DFT results

r2SCAN meta-GGA predicts that LaNi<sub>5</sub>In (P6<sub>3</sub>/mmc) (remark: the magnetic order is undecided) has a maximum on-site magnetic moment of 0.51 Bohr magnetons, a saturation magnetic polarisation J<sub>s</sub> of 0.16 T, a magnitude of the spin polarisation P at the Fermi energy of 38 % and an energy of the lowest non-ferromagnetic order relative to the ferromagnetic state of 1 meV per magnetic atom. r²SCAN+rVV10 gives AsS<sub>2</sub> (C2) a shear modulus of elasticity of 10 GPa and a modulus of elasticity in tension of 26 GPa. r2SCAN meta-GGA predicts that MgTi3O (Cmcm) has a crystallographic density D<sub>x</sub> of 4.12 g/cc, an E<sub>compound</sub> − E<sub>competing</sub> phases of 153 meV per atom, an atomisation energy per atom of 4.79 eV/atom and an electronic DOS g(E<sub>F</sub>) of 0.56 per eV per atom. r²SCAN+rVV10 gives Pb<sub>3</sub>Tb<sub>14</sub>Se<sub>24</sub> (C2) a crystallographic density D<sub>x</sub> of 7.85 g/cc and an E<sub>compound</sub> − E<sub>competing</sub> phases of 44 meV per atom.